Computed values

With transition-state theory with Eckart tunneling on PW6B95-D3(BJ)//ωB97X-D3(BJ), we obtain for the gas-phase ligand-exchange pathway from SiCl(CH₃)₃ + SiH₃N(CH₃)₂ to SiCl(CH₃)₂(N(CH₃)₂) + SiH₃CH₃ (remark: not checked against measurements) a log₁₀ of the rate coefficient in cm³ molecule⁻¹ s⁻¹ at 100 °C in the high-pressure limit of -40.8, a log₁₀ of the rate coefficient in cm³ molecule⁻¹ s⁻¹ at 200 °C in the high-pressure limit of -35.7, a log₁₀ of the rate coefficient in cm³ molecule⁻¹ s⁻¹ at 300 °C in the high-pressure limit of -32.4 and a log₁₀ of the rate coefficient in cm³ molecule⁻¹ s⁻¹ at 400 °C in the high-pressure limit of -30.0. With transition-state theory with Eckart tunneling on ωB97M-V//ωB97X-D3(BJ), we obtain for the gas-phase silylation Ni(CH2CHCH2)Cp + SiH2Cl2 → Ni(SiHCl2)Cp + CH3CHCH2 (remark: not checked against measurements; part of the path wasn't followed, so the barrier may be higher) a log₁₀ of the rate coefficient in cm³ molecule⁻¹ s⁻¹ at 100 °C in the high-pressure limit of -22.8, a log₁₀ of the rate coefficient in cm³ molecule⁻¹ s⁻¹ at 200 °C in the high-pressure limit of -21.1, a log₁₀ of the rate coefficient in cm³ molecule⁻¹ s⁻¹ at 300 °C in the high-pressure limit of -20.0 and a log₁₀ of the rate coefficient in cm³ molecule⁻¹ s⁻¹ at 400 °C in the high-pressure limit of -19.2. Calculations on the gas-phase protolysis HfCl4 + HCOOH → Hf(HCOO)Cl3 + HCl with transition-state theory with Eckart tunneling on r2SCAN-D4//ωB97X-D3(BJ) (remark: the same calculation in ωB97M-V missed its lab check on rates) yield a log₁₀ of the rate coefficient in cm³ molecule⁻¹ s⁻¹ at 100 °C in the high-pressure limit of -14.9, a log₁₀ of the rate coefficient in cm³ molecule⁻¹ s⁻¹ at 200 °C in the high-pressure limit of -14.7, a log₁₀ of the rate coefficient in cm³ molecule⁻¹ s⁻¹ at 300 °C in the high-pressure limit of -14.4 and a log₁₀ of the rate coefficient in cm³ molecule⁻¹ s⁻¹ at 400 °C in the high-pressure limit of -14.3. With transition-state theory with Eckart tunneling on r2SCAN-D4//ωB97X-D3(BJ), we obtain for the gas-phase reaction RuO4 + SiF(OSiH3)3 → RuO3(OSi(OSiH3)3)F (second reactant: a molecular model of a fluoride; surface modeled: silica) (remark: not checked against measurements; a lower saddle may exist) a log₁₀ of the rate coefficient in cm³ molecule⁻¹ s⁻¹ at 100 °C in the high-pressure limit of -33.0, a log₁₀ of the rate coefficient in cm³ molecule⁻¹ s⁻¹ at 200 °C in the high-pressure limit of -29.1, a log₁₀ of the rate coefficient in cm³ molecule⁻¹ s⁻¹ at 300 °C in the high-pressure limit of -26.5 and a log₁₀ of the rate coefficient in cm³ molecule⁻¹ s⁻¹ at 400 °C in the high-pressure limit of -24.8.